Calculated properties

Formula; Symmetry; Case; Method; Remark; Result; experiment
CN5TaV5; #156; -; DFT-PBEsol; -; average DOS within approximately ±0.4 eV of the Fermi level 0.706 states/eV per atom; -
PtMg2; Fm-3m; -; DFT-PBEsol; -; "average DOS within approximately ±0.2 eV of the Fermi level 0.287 states/eV per atom; isotropic shear modulus μ (Hill approximation) 26.98 GPa; VRH Young's modulus 72.28 GPa; elastic tensor component C11 118.6 GPa; elastic tensor component C12 53.23 GPa; elastic tensor component C44 23.73 GPa"; -
D022 Al3Ti; #139; -; DFT-PBEsol; -; "density 3.427 g/cm3; mean nearest-neighbor separation 2.702 Å; length of lattice vector a 3.821 Å; c-axis lattice parameter 8.552 Å; average distance from the Ti site to its 12 nearest neighbors 2.812 Å"; density 3.35 g/cm³, a = 3.846, c = 8.594 Å (D0_22)
GeO8Si2Sn; #6; -1% biaxial strain in the (001) plane; DFT-PBEsol; -; "length of lattice vector a 4.319 Å; unit cell dimension b 2.841 Å; c-axis lattice parameter 8.989 Å; density 5.652 g/cm3; mean nearest-neighbor separation 1.833 Å; d_min(O–first shell) 1.784 Å"; -
CoFe2Ni2Pt3; #47; -; LAK; -; theoretical energy band gap 0.00 eV; -
C2CuFeO6; #148; -; MACE-MPA-0 (machine-learned potential); doubtful: the cell is unstable against strain in DFT; "elastic tensor component C11 114.1 GPa; elastic tensor component C12 157.9 GPa; elastic tensor component C13 59.03 GPa; elastic tensor component C33 123.8 GPa; elastic tensor component C44 -35.45 GPa"; -
Na3LiO2; Pn-3m; -; hybrid DFT (HSE06); -; theoretical minimum direct band gap 4.001 eV; -
NbMoCN; R3m; -3% biaxial strain in the (0001) plane; PET-OMat-S (machine-learned potential); -; "ΔE vs. the undeformed cell 29.80 meV/atom; average in-plane normal stress (+ tensile, − compressive) -15.14 GPa"; -